Calculated properties

- a-InGaZnO4 obtained at a quenching rate of 270 K ps⁻¹, In atom (bonded to 5 O at 2.02 to 2.37 Å), defect-free, quenched sample 8: r2SCAN with semicore states (remark: such values missed their lab check, which had only other elements; a learned potential made the glass) ¹¹⁵In quadrupole coupling C_Q (eQV_zz/h) -163 MHz